{"compound": "In4Nb2O16PV", "space_group": "Imm2, orthorhombic", "method": "PBEsol", "energy of mixing from In2NbVO8 and In2NbPO8 in the Amm2 structure [meV/atom]": 3.401}